Calculated properties

Task: estimate the r2SCAN+rVV10 result for Br$_4$ClI$_3$K$_8$ in R$\bar{3}$m, No. 166.
Answer: electron mass (in the ab plane) 0.39 m_e and electron mass (along c) 0.38 m_e